Simulation summary

Formula	Case	Method	Remark	Result
the aqueous cleavage of the Sn-O bond of Sn(OH)F2-OSn(OH)3 (a cluster model of SnO2) by H2O2 (keeping its O-O bond)	3 further explicit waters, etchant at 1 mol/L, a path on which the metal first binds the new group	ωB97M-V/SMD//B3LYP-D4	this method missed its lab check; rough, as its top isn't a saddle; the metal has fewer neighbors than in many solids, so may react far more easily than its film; the metal may hold too few waters; ωB97M-V's barriers on metals are below measured ones; forms with a further bridge, which can be much lower, were left out	gas-phase electronic energy component of the Gibbs free energy of activation at 25 °C 110.5 kJ/mol; implicit solvation contribution to the free energy barrier at 25 °C -56.5 kJ/mol; ZPE contribution to ΔG‡ at 25 °C 4.2 kJ/mol; thermal enthalpy contribution to ΔG‡ at 25 °C -1.1 kJ/mol; -TΔS term in the Gibbs free energy barrier at 25 °C 1.6 kJ/mol
amorphous SiO2 film surface carrying 4.1 fluorine atoms per nm²	etch step (*O)SiF3 + Cl(g) → *O• + SiClF3(g) (Cl• breaking the last Si-O back bond, from the Si side; once the site has reacted with 2 HF), at a site where one Si atom starts bonded to F at 1.56, F at 1.57, F at 1.57, O at 1.60 Å, 1.45 nm² cell	transition-state theory on RPBE//r2SCAN+rVV10	r2SCAN+rVV10 missed its lab check on barriers; one patch of a glass that a learned potential made; one site of one small amorphous model; semilocal DFT tends to lower or remove radicals' barriers; the surface is metastable, as it has a lower form; without the halogen atom's spin-orbit coupling	log10 of the rate per empty site in s⁻¹ for gas-phase reactant at 1 Torr crossing the barrier at 25 °C -19.3; log10 of the rate per empty site in s⁻¹ for gas-phase reactant at 1 Torr crossing the barrier at 250 °C -9.3; log10 of the rate per empty site in s⁻¹ for gas-phase reactant at 1 Torr crossing the barrier at 600 °C -3.9
gas-phase reaction Ir(iPr-amd)(chd) + H2 → IrH(chd) + HiPr-amd	chd: 1,3-cyclohexadiene, iPr-amd: N,N'-diisopropylacetamidinato	transition-state theory on ωB97M-V//PBE0-D3(BJ)	not checked against measurements; the saddle lies below the separated products; oxidative addition wasn't searched	log10 of the rate per molecule in s⁻¹ at a co-reactant partial pressure of 100 Pa and 300 °C -2.7; log10 of the rate per molecule in s⁻¹ at a co-reactant partial pressure of 100 Pa and 400 °C -0.7
a-In–Ga–Zn–O with cation ratio In:Ga:Zn = 10:1:1	In atom (bonded to 5 O; 2.92 Å from the defect) at interstitial H (charge -1; as H on metal; nearest metals In at 1.8 Å, In at 2.6 Å, In at 2.9 Å, In at 3.0 Å and In at 3.1 Å)	LAK on r2SCAN geometries	such values missed their lab check, which had only other elements; a learned potential made the glass; the structure isn't a minimum in HSE06; usually not the lowest form at this charge; the sign means little, as η is near 1	C_Q (e²qQ/h) of ¹¹⁵In 232 MHz